## hexagonal Sr-La-Sn compound SrLaSn [P6_3/mmc, no. 194], 119Sn Mössbauer spectrum
r²SCAN results
Sn isomer shift relative to CaSnO3 or SnO2: 1.81 mm/s
quadrupole splitting ΔE_Q of Sn: -0.37 mm/s
EFG V_zz (Sn): 4.50 ×10²¹ V/m²
quadrupole asymmetry parameter for tin: 0.00

## tetragonal Ca-Au-Al-Sn compound Ca2Au4Al3Sn [P-4m2, no. 115], 119Sn Mössbauer spectrum
r²SCAN results
Sn isomer shift relative to CaSnO3 or SnO2: 1.71 mm/s
quadrupole splitting ΔE_Q of Sn: 0.42 mm/s
EFG V_zz (Sn): -5.03 ×10²¹ V/m²
quadrupole asymmetry parameter for tin: 0.00

## rhombohedral SnGe3Te4 [R3m, no. 160], 119Sn Mössbauer spectrum
r²SCAN+rVV10 results
Sn isomer shift relative to CaSnO3 or SnO2: 3.34 mm/s
quadrupole splitting ΔE_Q of Sn: 0.10 mm/s
EFG V_zz (Sn): -1.20 ×10²¹ V/m²
quadrupole asymmetry parameter for tin: 0.00

## Zr6SnBi [Pm-3], 119Sn Mössbauer spectrum
r²SCAN results
Sn isomer shift relative to CaSnO3 or SnO2: 1.49 mm/s
quadrupole splitting ΔE_Q of Sn: 0.00 mm/s